Y3Au4Al4 [Immm] by r2SCAN meta-GGA -> 450 nm reflectance 34 %, 550 nm reflectance 45 %, 633 nm reflectance 60 %, 650 nm reflectance 61 %